Compound	Symmetry	Case	Method	Remark	Result
clean TiN(100) surface	-	C atom (bonded to O and Ru; one of 2 alike) of intact adsorbed tricarbonyl(1,3-cyclohexadiene)ruthenium, coverage 0.86 × 10¹⁴ cm⁻²	r²SCAN ΔSCF on r²SCAN+rVV10 geometries	not checked against measurements	core-level C 1s binding-energy shift (relative to C bonded to O and Ru in gaseous Ru(chd)(CO)3, after adding the adsorbate-free surface's work function) -4.03 eV; initial-state part of the C 1s shift (relative to C bonded to O and Ru in gaseous Ru(chd)(CO)3, after adding the adsorbate-free surface's work function) -0.67 eV; final-state (screening) part of the C 1s shift (relative to C bonded to O and Ru in gaseous Ru(chd)(CO)3, after adding the adsorbate-free surface's work function) -3.36 eV
monoclinic HfO2	P21/c	interstitial Co, net spin 0 μB at charge -1 and 1 μB at charge -2	HSE06	one charge is never the lowest (negative U)	mass-weighted displacement ΔQ between the charge states (-1/-2) 7.09 amu^½ Å; largest displacement of an atom between the charge states (-1/-2) 0.90 Å